First-principles data

At the PBEsol at r2SCAN's lattice level, B on Al's site next to Ge on Al's site in wurtzite AlN (P63mc) (charge -1, Cs symmetry) shows a minimum B-N bond distance at the defect site of 1.394 Å.
At the rev-vdW-DF2 level, the band of the C-H stretch of CH3 bonded to N (the higher in wavenumber of 2 such; 2 modes per cell) at the reacting site before the step NMe2* + H* → HNMe2 (earlier: HNMe2 dissociates at a bond to H) on Rh(111) (clean) (1.0 nm² per periodic cell) (remark: not checked against measurements) shows an IIR per cell (E ⊥ surface) of 40 km/mol.
According to PBEsol on HSE06 geometries, the Ge_Zr–F_i pair in monoclinic O2Zr (charge 0, spin 1/2, about C1 symmetry, nucleus: Zr with 7 O at 2.08 to 2.36 Å and 1 F at 2.15 Å, 2.21 Å from the atom with the most spin) (remark: a lower, rearranged state exists) has a net spin within the atom's Voronoi cell of -0.010 electrons.
According to r2SCAN, a Ga atom (bonded to 4 O; 3.80 Å from the defect) at interstitial H (charge -1; as a hydroxyl; nearest metals Zn at 2.3 Å, Zn at 2.4 Å, Ga at 2.6 Å, Zn at 2.9 Å and Ga at 2.9 Å) in amorphous Ga-Zn oxide (Ga:Zn = 1:1) (remark: such values missed their lab check; a learned potential made the glass; metals trap two of the electrons; includes a lasting rearrangement of the glass) has a ⁷¹Ga NMR quadrupolar coupling parameter C_Q of 16.3 MHz and an asymmetry ηQ of the quadrupole coupling tensor of 0.55.
At the LAK on r2SCAN geometries level, an O atom (bonded to 1 Ga and 2 Zn; 2.86 Å from the defect) at interstitial H (charge -1; as H on metal; nearest metals Ga at 1.6 Å, Zn at 2.9 Å, Zn at 3.1 Å, Ga at 3.2 Å and Zn at 3.4 Å) in amorphous Ga-Zn-O with Ga:Zn = 1:2 (remark: such values missed their lab check; a learned potential made the glass; usually not the lowest form at this charge) shows a ¹⁷O C_Q of 4.06 MHz.
According to optB88-vdW//rev-vdW-DF2, Si3H8(ads) → SiH3SiH2(ads) + SiH3(ads) on the Si-terminated (111) surface of NiSi2 at a CH2CHCH2 precoverage of 5.2 nm⁻² (slab cell with a surface area of 1.15 nm²) (remark: the same calculation in rev-vdW-DF2 missed its lab check on clean surfaces' barriers; the surface itself rearranges; the layer rearranges into a higher form than its reference, and a lower one may exist; the layer has a lower arrangement that the search missed; the search may have missed a lower arrangement of the layer; no saddle, and the path may rise further) has a maximum of the proposed path's energy profile (separately adsorbed products set to zero) of 2.50 eV.
According to HSE06, a Si atom (bonded to 1 O at 1.67 Å, 1 N at 1.71 Å and 2 Si at 2.34 Å; bonded to the added N; 1.2 Å into the Si from the interface) at a regular Si-Si bond with added NH (charge 0; 0.8 Å into the Si from the interface) in a stack of (001) silicon with a nitrided SiO2 dielectric (remark: one small model of the interface) has a Si IAO charge (ground state) of 0.95 e.
At the r2SCAN+rVV10 level, m-phase Hf0.5Zr0.5O2 (P21/c) containing aluminum at 12.5% and molybdenum at 6.25% of all cations (zero external stress, random alloy modelled by one Hf13Zr13Al4Mo2O64 SQS) shows a monoclinic angle β of 98.5 degrees and a V per cation of 33.94 Å^3.
At the HSE06 level, the Al_Sc–N_O pair in cubic O3Sc2 (minimum-energy configuration at every charge state) (remark: the supercell may bias an open shell's anisotropy; not checked against measurements) shows a hydrostatic strain-induced shift in formation energy for charge state q = 0 at ΔV/V = -1.5% of -103 meV, a hydrostatic strain-induced shift in formation energy for charge state q = 0 at ΔV/V = +1.5% of 96 meV, a strain-induced change in formation energy of the defect in charge state 0, most favourable orientation, (001) biaxial strain of -2% of -234 meV, a strain-induced change in formation energy of the defect in charge state 0, most favourable orientation, (001) biaxial strain of +2% of 93 meV, a change in defect formation energy at -1% strain under uniaxial stress along [110] for charge state 0, most favorable orientation of -42 meV and a change in defect formation energy at +1% strain under uniaxial stress along [110] for charge state 0, most favorable orientation of 3 meV.
According to r2SCAN, a Ga atom (bonded to 4 O; to 5 O without the defect; 1.97 Å from the defect) at an O vacancy with two H 3.5 and 4.1 Å away (charge 0; as two H on metals; the missing O was bonded to 1 In and 2 Ga; the metals nearest to the vacant site are Ga at 2.0 Å, In at 2.0 Å, Ga at 2.3 Å, In at 3.0 Å and In at 3.5 Å) in amorphous In-Ga-O with In:Ga = 1:2 (remark: such values missed their lab check; a learned potential made the glass) has a ⁷¹Ga NMR quadrupolar coupling parameter C_Q of 31.4 MHz and an asymmetry ηQ of the quadrupole coupling tensor of 0.24.
At the HSE06 level, Al_i in argutite (GeO2) (charge state +3) shows an on-site spring constant k_min of aluminum in the most compliant direction of 11.1 eV/Å², an on-site IFC of Al (intermediate axis) of 22.0 eV/Å² and an on-site force constant of Al along the stiffest direction of 49.4 eV/Å².
At the r2SCAN level, an unsupported (111) film with a thickness of 0.87 nm, made of titanium silicide TiSi2 (Fddd) (cell setting a shortest and c longest, 14 layers thick, Si termination top and bottom with the cut 0.28 Å above the next Si layer, ordered adsorbed F at 4.4 nm⁻² on the top side only) shows a relaxed d_1,2 (top layer = 1) of 0.244 Å, a relaxed d_2,3 (top layer = 1) of 1.227 Å and a relaxed d_3,4 (top layer = 1) of 0.252 Å.
According to HSE06 ΔSCF on r2SCAN geometries, an In atom (neighbours O at 1.98, 2.05 and 2.06 Å; nearest metal Ga at 3.29 Å; 2.38 Å from the defect) at an O vacancy (charge +2; the missing O was bonded to 2 In and 2 Zn; nearest metals In at 2.4 Å, In at 2.4 Å, Zn at 2.6 Å, Zn at 3.4 Å and Zn at 3.5 Å) in amorphous In-Ga-Zn-O (In:Ga:Zn = 2:1:3) (remark: not checked against measurements; a learned potential made the glass; without the cell's charged background, about 0.2 eV higher per unit of positive charge) has a ΔBE(In 3d) relative to the In mean in the defect-free film of 1.46 eV.
According to LAK on r2SCAN geometries, Zr-doped α-Ga2O3 (space group R-3c), 1.56% Zr on the Ga sublattice, 6.5×10²⁰ cm⁻³ (periodically repeated neutral dopants, lattice constants fixed at the undoped r2SCAN values, no SOC) (remark: not checked against measurements) has a zone-folding-corrected Fermi velocity ratio vF(doped)/vF(undoped band) of 0.98, a Bloch character of the unfolded band at the Fermi energy of 98 %, a zirconium admixture in the band at the Fermi energy of 0.4 % and a host band weight on the substitution site before doping (at the Fermi surface) of 0.9 %.
At the PBEsol on r2SCAN+rVV10 geometries level, a shorted capacitor of polar (Pca21) HfO2 (001) between Mo(110) electrodes (8 cation planes thick, bcc Mo strained to fit the film, abrupt single-domain model, polarization counted from cubic fluorite, with 1/2 O removed and 1/2 N added for each outermost cation at its top interface, polarized away from the top interface) (remark: not checked against measurements; includes any change in the interface's reconstruction) shows an energy change from the stoichiometric interface (relative to O2 and N2 at 0 K, uncorrected) of 1.94 eV per O replaced.
At the r2SCAN+rVV10//rev-vdW-DF2 level, the elementary step cyclo[CH(O)CHCHCHCHCH]* + O* -> cyclo[CCHCH(O)CHCHCH]* + OH* on the W(110) surface (remark: the same calculation in rev-vdW-DF2 missed its lab check) shows an activation barrier with respect to the separately adsorbed reactants of 1.65 eV.
At the r2SCAN ΔSCF on r2SCAN+rVV10 geometries level, an F atom (bonded to B; accepting an H bond from N; one of 2 alike) of intact adsorbed BF3 on β-Si3N4 (0001) with surface densities of 6.0 nm⁻² for OH and 6.0 nm⁻² for NH (surface coverage 0.67 nm⁻²) (remark: its lab check passed, but had no case like this; the surface is metastable, as it has a lower form; a bond of the surface opens) shows a BE(F 1s) relative to E_vac of the surface prior to adsorption (single-line experimental calibration) of 690.66 eV.
According to r2SCAN on HSE06 geometries, the Ti_Hf–H_i pair in o-HfO2 (Pca21) (charge +2, spin 1/2, about C1 symmetry, nucleus: Hf with 7 O at 2.03 to 2.23 Å, 3.17 Å from the atom with the most spin) (remark: hardly checked against measurements for such a metal; the electron may be partly the host's own; the isotropic part lacks core polarization) has an isotropic hyperfine coupling constant of ¹⁷⁷Hf of -6.51 MHz and a ¹⁷⁷Hf anisotropic hyperfine parameter b (A∥ = a + 2b) of -0.17 MHz.
At the harmonic transition-state theory on r2SCAN+rVV10//rev-vdW-DF2 level, H2O* → OH* + H* on Mo(321) already carrying 6.3 × 10¹⁴ I adatoms/cm² (slab cell with a surface area of 1.11 nm²) (remark: the same calculation in rev-vdW-DF2 missed its lab check on clean surfaces' barriers; any barrier to entering the layer is left out) shows a base-10 logarithm of the reaction probability per incident gas molecule at 300 °C, if not blocked by the layer of -0.1.
According to PBEsol, the indium arsenide InAs (F-43m) (sheared along [110] on (001), cell otherwise free to relax) (remark: not checked against measurements) has a critical engineering shear strain at the stress peak of 28 %.
At the HSE06 level, the Ta_Hf–Y_Zr pair in ordered Hf0.5Zr0.5O2 (Pc) (polar orthorhombic phase, Hf and Zr in alternate (001) planes, charge -1, spin 1/2, about C1 symmetry, nucleus: O with 1 Hf at 2.09 Å, 2 Zr at 2.17 to 2.21 Å and 1 Ta at 2.27 Å, 2.27 Å from the atom with the most spin) shows an isotropic hyperfine interaction with the oxygen-17 nucleus of 0.11 MHz, an A_dip(¹⁷O) (A∥ = A_iso + 2A_dip) of -3.57 MHz, a ¹⁷O NQCC of -0.77 MHz, an asymmetry of the EFG tensor of 0.84, a net spin within the atom's Voronoi cell of 0.036 electrons and an atomic p spin population ρp (PAW sphere) of 0.008 electrons.
At the PBEsol ΔSCF on HSE06 geometries level, a Hf atom (bonded to 6 O at 2.05 to 2.25 Å; 2.2 Å from the defect's centre; 4.1 Å into the monoclinic HfO2 from the interface) at an O vacancy (charge +1; spin moment 1 μB; 5.9 Å into the monoclinic HfO2 from the interface) in a stack of (001)-oriented monoclinic HfO2 on amorphous SiO2 (remark: atoms' shifts narrowly missed their lab check; one small model of the interface; the frozen core made Hf's shifts 21% too large in test molecules) shows an initial-state component of the Hf 4f CLS vs. the mean line in the interior of pristine m-HfO2 of 0.17 eV.
According to r2SCAN, vacancy-assisted W migration in NbAl3 intermetallic (I4/mmm) (starting from W_Al + V_Al, lowest-energy pair with W moved to the Nb site) (remark: this method missed its lab check; an upper bound) has an Ea for diffusion at constant cv of 0.70 eV.
At the r2SCAN+rVV10 level, a zero-bias junction of w-Ga0.67Sc0.33N(0001) with Ir-terminated IrAl(001) on both sides (thickness 8 cation planes, zigzag-chain ordered alloy (minority cation), CsCl-type IrAl electrodes strained to the film's lattice, abrupt monodomain model, planes counted from the electrode P points away from) (remark: not checked against measurements) shows a mean Bader charge per cation in cation plane 7 of 1.69 e and a mean Bader charge per cation in cation plane 8 of 1.51 e.